Computed values

When InAl$_2$N$_3$ [I$\bar{4}$m2] (+1% (001) biaxial strain, out-of-plane dimension fixed) is calculated with HSE06 hybrid DFT, the calculated minimum direct energy gap is 2.840 eV. We ran DFT (PBEsol) on Ba4PBiO [I4mm] (+2.25% shear strain between [100] and [001]) and found that its calculated minimum direct energy gap is 0.473 eV. We ran HSE06 hybrid DFT on CdHgSeTe [P3m1] and found that its calculated minimum direct energy gap is 0.216 eV. We ran r2SCAN meta-GGA on dicalcium nitride hydride (Ca$_2$NH) [P$\bar{3}$m1] and found that its calculated minimum direct energy gap is 2.112 eV. We ran TASK on SnSi2 [I41/amd] (-2.25% biaxial strain in the (001) plane) and found that its calculated minimum direct energy gap is 0.629 eV. We ran WC on GaAl$_4$P$_5$ [I$\bar{4}$m2] (with the lattice vectors of GaAl$_4$As$_5$) and found that its calculated minimum direct energy gap is 1.646 eV. When InGa3AlN5 [R3m] (+1.6% biaxial strain in the (0001) plane) is calculated with r2SCAN+D4+SOC, the calculated minimum direct energy gap is 1.190 eV. We ran SCAN0 on ZrPdSn [F-43m] (+2% biaxial strain in the (111) plane) and found that its calculated minimum direct energy gap is 2.276 eV, its strain energy is 13.73 meV atom⁻¹ and its average of the two in-plane principal stresses (tension taken as positive) is 5.146 GPa.